We ran r2SCAN+rVV10 on the reaction O-H* + ZrCp(NMe2)3 → O-Zr(NMe2)3* + CpH (first ligand exchange) on hydroxylated monoclinic ZrO2(-111) surface with a bridging OH density of 4.5 nm⁻² (1.33 nm² simulation cell) and found that its Zr-O bond length of the newly formed bond in the product is 1.92 Å.
When the reaction O-H* + Zr(NMe2)4 → O-Zr(NMe2)3* + HNMe2 (first ligand exchange) on α-cristobalite SiO2(101) surface with a single-silanol density of 4.9 nm⁻² (1.63 nm² simulation cell) is calculated with r2SCAN+rVV10, the Zr-O bond length of the newly formed bond in the product is 1.98 Å.
When the reaction O-H* + ZrCl4 → O-ZrCl3* + HCl (first ligand exchange) on hydroxylated monoclinic HfO2(001), with 7.6 bridging OH per nm² (computational cell spanning 1.06 nm^2) is calculated with r2SCAN+rVV10, the length of the newly formed Zr–O bond in the product is 1.98 Å.